Computed values

CuAg3 in P-6m2 by DFT (LDA) (remark: without LO-TO splitting) => top zone-centre optical mode 237 cm-1
TaGa2AsO8 in Cmmm by DFT-r2SCAN (remark: without LO-TO splitting) => top zone-centre optical mode 877 cm-1
PtTi3 in Pm-3n, +2% biaxial strain in the (111) plane, other dimensions held by DFT-r2SCAN (remark: without LO-TO splitting) => top zone-centre optical mode 293 cm-1
TiLiNO in Pmmn by SevenNet-l3i5+D3(BJ) (machine-learned potential) (remark: without LO-TO splitting) => top zone-centre optical mode 651 cm-1